Computed values

Task: estimate the DFT (r2SCAN) result for interstitial O in amorphous InGaZnO4 (charge -2, as an oxide ion, with O bonded to Zn at 1.99 Å, In at 2.07 Å, In at 2.20 Å, In at 2.21 Å) (remark: a learned potential made the glass).
Answer: ω_max of the defect (harmonic, host fixed) 546 1/cm and Bader effective charge of that O -1.26 e